DFT results

wurtzite AlN (space group P63mc), Mg on Al's site next to Ti on Al's site, charge -1, spin 1/2, about Cs symmetry, nucleus: Al with 4 N at 1.85 to 1.90 Å, 3.18 Å from the atom with the most spin, mean of 2 alike by r2SCAN on HSE06 geometries → quadrupole coupling eQVzz/h of ²⁷Al 2.22 MHz, net spin on the atom (in its Voronoi cell) 0.006 electrons
α-aluminium oxide (space group R-3c), Ta-for-Al substitution (Ta_Al), charge +1, spin 1/2, about C1 symmetry, nucleus: Al with 6 O at 1.82 to 2.01 Å, 2.87 Å from the atom with the most spin by r2SCAN on HSE06 geometries → quadrupole coupling eQVzz/h of ²⁷Al -2.52 MHz, net spin on the atom (in its Voronoi cell) 0.005 electrons